First-principles data

Within r²SCAN, NiRuSe4 [P21/c] is found to have a density of 7.30 g/cm³, an energy above competing phases of 8 meV/atom and a cohesive energy of 3.93 eV/atom.
the bismuth indium telluride BiInTe [Pnma, orthorhombic] was studied in HSE06 with spin-orbit coupling, where its band gap by HSE06 with spin-orbit coupling equals 0.52 eV and its inversion energy by HSE06 (negative if inverted) equals 0.70 eV.
Within r²SCAN+rVV10, Bi4GeSe7 [P-3m1] is found to have a formation energy of -0.4 eV per atom.
the barium lanthanum oxide BaLaO [P4/nmm, tetragonal] was studied in r²SCAN+rVV10, where its formation energy equals -2.0 eV per atom.